Calculated properties

Q: What does DFT-PBEsol give for BaSrTi2O6 (BST50) in Cm (-1.5% strain along [010], no Poisson relaxation)?
A: The average distance from each atom to its closest neighbor is 2.058 Å, the minimum first-shell coordination distance d_min of Ti is 1.868 Å and the distance from titanium to the furthest atom in its first coordination sphere is 2.110 Å.

Q: What does DFT-PBEsol give for Fe2 O1 Se1 in Cmmm (+2% biaxial strain in (001), no Poisson relaxation)?
A: The average distance from each atom to its closest neighbor is 2.132 Å, the minimum first-shell coordination distance d_min of Fe is 1.959 Å and the distance from iron to the furthest atom in its first coordination sphere is 1.959 Å.

Task: estimate the DFT-PBE result for Fe2SeTe in P-6m2 (on the lattice of Cd2SeTe).
Answer: average distance from each atom to its closest neighbor 2.700 Å and mean Fe-site bond distance (CN = 8) 3.085 Å

Task: estimate the DFT-PBEsol result for Ag2 Au1 Pb2 in Aea2 (lattice parameters set to AuAg2In2 values).
Answer: average distance from each atom to its closest neighbor 2.701 Å and mean Pb-site bond distance (CN = 9) 3.013 Å

Q: What does DFT-PBE give for Co4 Ga1 Re2 Tl1 in R-3m (lattice parameters set to Mn2Co4TlGa values)?
A: The average distance from each atom to its closest neighbor is 2.409 Å and the mean Re-site bond distance (CN = 14) is 2.725 Å.

Q: What does DFT-PBEsol give for As1 Cl1 Mn2 in Cm (lattice parameters set to Mn2PCl values)?
A: The average distance from each atom to its closest neighbor is 2.236 Å and the mean As-site bond distance (CN = 4) is 2.305 Å.

Task: estimate the DFT-PBE result for Co2 Fe3 Ti1 in Cmmm (-3% biaxial strain in (010), no Poisson relaxation) (remark: doubtful).
Answer: average distance from each atom to its closest neighbor 2.413 Å, minimum first-shell coordination distance d_min of Co 2.413 Å and distance from cobalt to the furthest atom in its first coordination sphere 2.862 Å

Task: estimate the DFT-PBEsol result for Ge1 O8 Si1 Sn2 in C2 (+1.5% biaxial strain in (100), no Poisson relaxation).
Answer: average distance from each atom to its closest neighbor 1.741 Å, minimum first-shell coordination distance d_min of O 1.638 Å and distance from oxygen to the furthest atom in its first coordination sphere 1.966 Å

Q: What does DFT-r2SCAN give for a two-dimensional (2D) nanosheet of WS2 (tungsten disulphide) (lattice parameters set to WSe2 values)?
A: The average distance from each atom to its closest neighbor is 2.443 Å, the vertical distance between the top and bottom atoms is 3.034 Å and the mean S-site bond distance (CN = 3) is 2.443 Å.

Task: estimate the DFT-PBEsol result for CrP in P63/mmc (on the lattice of CrAs).
Answer: average distance from each atom to its closest neighbor 2.485 Å and mean P-site bond distance (CN = 6) 2.485 Å

Q: What does DFT-PBE give for Hf1 N2 Zr1 in Pmmn (-2.25% strain along [010], no Poisson relaxation)?
A: The average distance from each atom to its closest neighbor is 2.252 Å, the minimum first-shell coordination distance d_min of Zr is 2.285 Å and the distance from zirconium to the furthest atom in its first coordination sphere is 2.293 Å.

Task: estimate the DFT-r2SCAN result for Ga1 In3 Te4 in I422 ((001)-plane biaxial strain: +2%) (remark: doubtful: the cell may not be fully relaxed).
Answer: average distance from each atom to its closest neighbor 3.014 Å, minimum first-shell coordination distance d_min of Te 2.831 Å and distance from tellurium to the furthest atom in its first coordination sphere 2.831 Å